Calculated properties

| Compound | Space group | System | Theory | Remark | Isotropic ⁹¹Zr hyperfine coupling a [MHz] |
|---|---|---|---|---|---|
| monoclinic ZrO2 | P21/c | F_O-H_i, charge +1, spin 1/2, on the O site with 3 Zr at a mean 2.09 Å, about C1 symmetry, nucleus: Zr with 7 O at 2.07 to 2.31 Å, 3.31 Å from the atom with the most spin | HSE06 hybrid DFT | hardly checked against measurements for such a metal; this charge is never the stable one; much of the isotropic part may be the PAW potential's error; the isotropic part is numerically unsure by about 3 MHz; the orbital term is left out, and may be large; the isotropic part lacks core polarization | 9.65 |